First-principles data

| formula | symmetry | system | theory | remark | result |
|---|---|---|---|---|---|
| Ti2Si2TeSe | P4mm | constrained to the Zr2Si2TeSe lattice | LDA+SOC | doubtful: a control may not isolate what it is meant to, or may not be quite as described | density of states within about 0.2 eV of the Fermi energy 0.258 states/eV per atom |
| BaMgGa3 | I-4m2 | - | DFT (PBEsol) | without LO-TO splitting | top zone-centre optical mode 234 cm⁻¹ |
| TaMo6 | R-3m | (0001) in-plane biaxial strain of -1% | r²SCAN+SOC | - | density of states within about 0.2 eV of the Fermi energy 0.461 states/eV per atom; energy difference ΔE with respect to the unstrained lattice 4.024 meV/atom; avg. in-plane stress (+ = tension) -4.085 GPa |
| Co3Ag2Ni3 | P3m1 | - | r²SCAN+rVV10 | - | density of states within about 0.2 eV of the Fermi energy 0.915 states/eV per atom; near-E_F spin polarization -69.73 %; largest single-site spin moment (m_max) 2.063 Bohr magnetons |
| CaLaPrZn | I4/mmm | - | HISS | - | calculated energy band gap 0.00 eV |
| Be2ZnHgS4 | P-42m | - | DFT (PBEsol) | - | lowest ω_opt(Γ) (< 0 if imaginary) 65.28 cm⁻¹; orientationally averaged electronic relative permittivity ε_r,∞ 6.610; mean long-wavelength refractive index 2.571; n_e − n_o 0.064 |
| NiAs-type BaO | P63/mmc | - | DFT-LDA | - | atomic volume 19.5 A^3/atom |
| Sc2TiRh3 | Cmmm | - | MACE-MPA-0 (machine-learned potential) | - | modulus of rigidity (Hill average) 47.89 GPa; polycrystalline Young's modulus (Hill) 129.4 GPa; Poisson's ratio (Hill) 0.351; v_L (polycrystal) 5.226 km s⁻¹; aggregate shear-wave velocity V_S 2.505 km s⁻¹; Debye characteristic temperature from elastic data 331.5 K |
| V5Ag | Cmmm | - | DFT (PBEsol) | - | ρ(300 K) 35.3 micro-ohm cm |
| SrPbF6 | R-3 | +6.75% shear strain between [1-100] and [11-20] | hybrid DFT (HSE06) | - | calculated smallest direct gap 6.043 eV |
| CuSeO3 | P21/m | constrained to the AgSeO3 lattice | DFT (PBEsol) | - | ⟨d_NN⟩ 1.850 Å; mean distance between the Cu site and its first-shell neighbors 2.203 Å |
| SO2Cl2 | Fdd2 | at p = 4 GPa | r²SCAN+D3(BJ) | - | atomic volume 17.3 A^3/atom |